DFT results

When YPtAg [Cmcm] is calculated with r²SCAN, the 11 component of the elastic stiffness tensor in Voigt notation is 159 GPa, the 12 component of the elastic stiffness tensor in Voigt notation is 100 GPa, the 13 component of the elastic stiffness tensor in Voigt notation is 98.0 GPa, the 22 component of the elastic stiffness tensor in Voigt notation is 135 GPa, the 23 component of the elastic stiffness tensor in Voigt notation is 78.3 GPa and the 33 component of the elastic stiffness tensor in Voigt notation is 157 GPa.

When Ba2DyNpO6 [C2/m] is calculated with r²SCAN, the electron density-of-states effective mass is 9.8 m_0, the Nc at 300 K is 7.7e+20 per cm³, the energy of the next same-spin conduction band above the lowest conduction band is 0.00 eV, the valence-band hole effective mass is 10 m_0, the m*_DOS,h is 9.4 m_0 and the NV (300 K) is 7.2e+20 per cm³.